{"formula": "tetragonal ZrPtGe2", "sg": "P4/nmm, No. 129", "case": "under an applied pressure of 4 GPa", "xc": "DFT-PBEsol", "mean density of states in a window of roughly ±0.2 eV centred on EF [states/eV per atom]": 0.458}
{"formula": "tetragonal Co3Au3Sn2", "sg": "P-4m2, No. 115", "xc": "DFT (r2SCAN)", "mean density of states in a window of roughly ±0.2 eV centred on EF [states/eV per atom]": 0.473, "electron spin polarization in an energy window around EF [%]": -42.18, "largest on-site spin moment [μ_B]": 1.900}